First-principles data

crystal & space group & case & theory & calculated bandgap energy [eV] \\
\hline
Cd2 Hg1 S2 Te1 & #44 & - & HSE06 & 0.89 \\
Al3 Ca3 Ir1 Si2 & - & (10$\bar{1}$0) slab, approximately 12 Å thick, indexed in the ordered unit cell, with Sr on the outermost Ca sites & HSEsol+SOC & 0.00 \\
ScGa3Al3N7 & Cm & - & HSE06 & 4.00 \\
(101)-oriented Al4 Co5 In1 surface & #123 & d$_{slab}$ = 11.1 Å & r2SCAN & 0.00 \\